Simulation summary

Formula & Space group & Functional & Density of states within about 0.2 eV of the Fermi level [states/eV per atom] \\
\hline
NiCuAl3 & R3m & r2SCAN+rVV10 & 0.366 \\